Mo3SSe5 (space group P3m1) | optB88-vdW | computed E_gap 0.00 eV
TiTaNb2 (space group Fm-3m), using the TiTaMo2 cell parameters | LDA | computed E_gap 0.00 eV
Sn4Pb (space group I4/m) | HSE06 | volume per atom 28.0 A^3/atom
HgCu2Bi (space group Pmmn) | PBEsol | ΔEf 0.13 eV per atom